Formula, Space group, Method, Sommerfeld constant γ from r2SCAN [mJ/(mol K²)]
Ho5In3, #140, r2SCAN with the coupling to phonons, 19.11